Simulation summary

[DFT-r2SCAN] Mg2BeS3 (Cc), +4.5% shear strain between [010] and [001] (remark: without LO-TO splitting): top zone-centre optical mode = 518 cm⁻¹
[DFT-PBEsol] monoclinic Mg2HfTaN4 (P2/m) (remark: without LO-TO splitting): top zone-centre optical mode = 665 cm⁻¹
[DFT-PBEsol] orthorhombic Al4Sb3Se (Pmm2), in the Sc4Sb3Se lattice (remark: without LO-TO splitting): top zone-centre optical mode = 258 cm⁻¹
[DFT-r2SCAN] tetragonal CsPbBr3 (I4/mcm), (110) in-plane biaxial strain of -0.8% (remark: without LO-TO splitting): top zone-centre optical mode = 160 cm⁻¹
[DFT-HSE06] Zn2Cd4SeTe5 (P3m1), -1.5% biaxial strain in the (0001) plane (remark: without LO-TO splitting): top zone-centre optical mode = 217 cm⁻¹
[DFT-HSE06] SrYPtGa (Amm2) (remark: without LO-TO splitting): top zone-centre optical mode = 169 cm⁻¹
[HISS] Sr3SSe2 (P-3m1), +1% uniaxial strain along [1-100] (remark: without LO-TO splitting): top zone-centre optical mode = 238 cm⁻¹
[DFT-r2SCAN] cubic SrCaSc4O8 (F-43m), (110) in-plane biaxial strain of +2.25% (remark: without LO-TO splitting): top zone-centre optical mode = 629 cm⁻¹